First-principles data

| Crystal | Case | Method | Remark | Result |
|---|---|---|---|---|
| Zn_3/SiO₂(101) (α-cristobalite, 2.4 OSiMe3 nm⁻², 2.4 OH nm⁻²) | best structure from the search, no reaction with the substrate | rev-vdW-DF2 | the same calculation in r2SCAN+rVV10 missed its lab check; an atom lies within the surface; may include a change of the surface itself; includes the cost of raising sunken adatoms to the surface | energy to detach one atom as an isolated adatom 0.13 eV |
| Cu_5 on clean Ge(100)-p(2×2) with buckled dimers | best structure from the search, no reaction with the substrate | PBEsol | the same calculation in r2SCAN+rVV10 missed its lab check; an atom lies within the surface; may include a change of the surface itself; includes the cost of raising sunken adatoms to the surface; includes a change of depth between the clusters; rests on an intact structure that is metastable against reacting with the surface | energy to detach one atom as an isolated adatom -0.08 eV |
| Nb_3/ML-MoSe₂ (ML = monolayer) | best structure from the search, no reaction with the substrate | r2SCAN+rVV10 | this method missed its lab check; rests on an intact structure that is metastable against reacting with the surface | energy to detach one atom as an isolated adatom 3.14 eV |
| Pd_6 on W(110)-(2×1)-O (0.5 ML, threefold hollow sites) | best structure from the search, no reaction with the substrate | PBEsol | the same calculation in r2SCAN+rVV10 missed its lab check; a larger cell may hold a lower, longer shape; rests on an intact structure that is metastable against reacting with the surface; the flat form isn't level | energy to detach one atom as an isolated adatom 0.07 eV; energy to split into adsorbed clusters of 4 and 2 atoms -0.46 eV; energy to split into adsorbed clusters of 3 and 3 atoms -2.19 eV |
| Mg cluster with 4 atoms on Al(111) | best structure from the search, no reaction with the substrate | PBEsol | the same calculation in r2SCAN+rVV10 missed its lab check; the program warned about an electronic state | energy to detach one atom as an isolated adatom 0.45 eV |
| Re_5/ML-WS₂ (ML = monolayer) | best structure from the search, no reaction with the substrate | rev-vdW-DF2 | the same calculation in r2SCAN+rVV10 missed its lab check; the intact adatom is only metastable; rests on an intact structure that is metastable against reacting with the surface | energy to detach one atom as an isolated adatom 4.43 eV |
| Fe 4-atom cluster supported on TiN(111) with a complete O layer occupying the next layer of N sites | best structure from the search, no reaction with the substrate | RPBE | the same calculation in r2SCAN+rVV10 missed its lab check; rests on an intact structure that is metastable against reacting with the surface; an idealized termination | energy to detach one atom as an isolated adatom 0.66 eV |
| Mg_4/WC(0001)-W (clean surface, W-terminated) | best structure from the search, no reaction with the substrate | RPBE | the same calculation in r2SCAN+rVV10 missed its lab check; the program warned about an electronic state | energy to detach one atom as an isolated adatom 0.38 eV |